a short-circuited Zr(0001)/wurtzite Al0.75Y0.25N(0001)/Zr(0001) capacitor (monodomain film with 8 cation planes, chemically ordered with the minority cation in zigzag chains, lattice mismatch taken up by straining the hcp Zr) was studied in RPBE on r2SCAN+rVV10 geometries (remark: the same calculation in r2SCAN+rVV10 missed its lab check; an interface reacted; a band edge is near the Fermi level in r2SCAN+rVV10, so carriers may spill into the film; includes any change in the interface's bonding), where its Φn(P away from electrode) − Φn(P toward electrode) equals -1.12 eV.